Crystal	Space group	System	Theory	Result
Ca2WS5	#5	-	DFT (r2SCAN)	ΔE_f -1.36 eV atom⁻¹
InGa2N3	#44	at 5 gigapascals	TM	volume per atom 12.4 Å3/atom
ordered Ba0.875Ca0.125O	#187	-	EV93	hole effective mass (harmonic mean over directions) 1.000 m0
Ga2AlBN4	#160	-	rMS-RPBEl	electron effective mass m* 0.25 m0